crystal	case	method	remark	work function of the uncoated surface [eV]
pristine (111) facet of Ir	ordered monolayer of the phosphonic acid C6H2F5O3P (R-PO(OH)2 → RPO3H* + ½ H2, R = pentafluorophenyl), 3.93 molecules per nm², 2 per cell	BEEF-vdW on rev-vdW-DF2 geometries	not checked against measurements	5.71
pristine (111) facet of Al	ordered monolayer of the sulfonic acid C8H18O3S (R-SO3H → RSO3* + ½ H2, R = octyl), 3.63 molecules per nm², 1 per cell	r²SCAN+rVV10 on rev-vdW-DF2 geometries	not checked against measurements	4.17